Computed values

Q: What does DFT-r2SCAN give for K3NaAg4(NO3)4F4 (P1)?
A: The volume is 14.4 Å³/atom.

Q: What does r²SCAN+U give for WSiO₄ (#88)?
A: The shear modulus is 146 GPa and the Young's modulus is 377 GPa.

Task: estimate the DFT-r2SCAN result for the (101̄4) face of Al₂O₃ (#166).
Answer: surface energy 0.25 J/m2
Experimentally, Al2O3 (phase not stated) has a mean surface energy of 0.9 J/m².

Q: What does r²SCAN+rVV10 give for HgWI₆ (#2)?
A: The density is 6.01 g/cm³, the energy above competing phases is 25 meV/atom and the cohesive energy is 2.42 eV/atom.